First-principles data

A neutral N monovacancy in ordered In0.5Al0.5N (#26) (N-rich) was studied in r2SCAN meta-GGA, where its defect formation enthalpy ΔH_f equals 2.76 eV.